First-principles data

Experiment gives unstrained VO2 (C4 (rutile type), P42/mnm) a density of 4.65 g/cm³. Experiment gives unstrained VO2 (rutile, P42/mnm) a = 4.551, c = 2.851 Å (346 K). DFT (r2SCAN) gives rutile vanadium dioxide (-2.4% [110] uniaxial strain) a unit cell dimension a of 4.488 angstrom, a cell length c of 2.861 angstrom, a D_calc of 4.780 g/cm³, a nearest-neighbor distance averaged over all atoms of 1.899 angstrom, a shortest O nearest-neighbour distance of 1.883 angstrom and a longest O–X distance (X = first-shell neighbor) of 1.927 angstrom.

DFT (r2SCAN) predicts that InGaBi2 (C2/m) has a unit cell dimension a of 6.964 angstrom, a length of lattice vector b of 5.425 angstrom, a cell length c of 12.05 angstrom, a D_calc of 8.793 g/cm³, a nearest-neighbor distance averaged over all atoms of 2.890 angstrom and a β angle of the conventional unit cell of 92.13 degrees.

rVV10 gives PbNi2Br6 (P-31m) a ΔE_f of -0.78 eV per atom.

DFT (PBEsol) gives L10 CoNi (initial space group Cmmm) a D_calc of 9.411 g/cm³, a nearest-neighbor distance averaged over all atoms of 2.425 angstrom, a unit cell dimension a of 2.425 angstrom, a cell length c of 3.530 angstrom and a minimum pair distance r_min around Ni sites of 2.425 angstrom.

rMGGAC gives FeCo3N (Pm-3m) (remark: doubtful) a density of states within about 0.2 eV of the Fermi energy of 1.371 states/eV per atom, a DOS spin polarization near E_F of -5.02 % and a highest spin magnetic moment among all atomic sites of 3.161 μ_B.

rev-vdW-DF2 gives Mo2VReS8 (Imm2) (+2.4% biaxial strain in the (010) plane) an elastic strain energy of 15.86 meV atom⁻¹ and a mean in-plane stress σ_∥ (positive = tensile) of 5.971 GPa.

hybrid DFT (HSE06) gives Cd2Be2SSe3 (P3m1) a theoretical direct gap E_g,dir of 2.173 eV.

DFT (r2SCAN) predicts that CsKUBr6 (F-43m) ((111) in-plane biaxial strain of +1.5%, no out-of-plane cell relaxation) (remark: doubtful: the cells may be in different spin or electronic states, so their differences needn't come from the stated change) has a density of states within about 0.2 eV of the Fermi energy of 0.564 states/eV per atom, a highest spin magnetic moment among all atomic sites of 1.970 μ_B, an elastic strain energy of -41.88 meV atom⁻¹ and a mean in-plane stress σ_∥ (positive = tensile) of 0.227 GPa.

DFT (PBEsol) gives wolframite-type iron(III) niobate (+1% (001) biaxial strain) (remark: doubtful: the gap is so narrow that the bands may be inverted) an average electron effective mass of 2.55 mₑ.

DFT (r2SCAN) gives trirutile Ta2VO6 (+3% (001) biaxial strain) (remark: not the ground state) a magnetic moment of 0.33 Bohr magnetons per atom.

DFT (PBEsol) predicts that Zn3Se2Te (I-4m2) (+1% [100] uniaxial strain) has an E_onset (α = 10 μm⁻¹) of 2.490 eV, an optical reflectivity at a wavelength of 589 nm of 28.21 %, an index of refraction at 589 nm of 3.245, an optical extinction coefficient at a wavelength of 589 nm of 0.244, an index of refraction at 193 nm of 1.805 and an optical extinction coefficient at a wavelength of 193 nm of 2.242.

DFT (PBEsol) gives MgHgSn2O6 (R3) an average electron effective mass of 0.20 mₑ.